First-principles data

We ran r2SCAN+U on BaSr$_2$Mn$_2$Si$_4$O$_{14}$ (C2, No. 5) and found that its Sr quadrupolar coupling constant C$_Q$ (absolute value) is 43.3 MHz and its highest pure quadrupole resonance frequency of strontium is 7.11 MHz.

When TiBiSb (Fmmm, No. 69) is calculated with r2SCAN, the Bi quadrupolar coupling constant C$_Q$ (absolute value) is 507 MHz, the highest pure quadrupole resonance frequency of bismuth is 84.5 MHz, the electric field gradient (EFG) V$_{zz}$ at antimony nuclei is -19.6 ×10²¹ V/m², the electric field gradient asymmetry η at the antimony nucleus is 0.82, the Sb quadrupolar coupling constant C$_Q$ (absolute value) is 257 MHz and the highest pure quadrupole resonance frequency of antimony is 70.0 MHz.

When TaPd$_{12}$Cu$_6$ (R$\bar{3}$, No. 148) is calculated with r2SCAN, the Cu quadrupolar coupling constant C$_Q$ (absolute value) is 4.31 MHz and the highest pure quadrupole resonance frequency of copper is 2.30 MHz.

When Cs2Np2ZrSe6 (C2/m) is calculated with r2SCAN+rVV10, the Zr quadrupolar coupling constant C$_Q$ (absolute value) is 2.41 MHz and the highest pure quadrupole resonance frequency of zirconium is 0.651 MHz.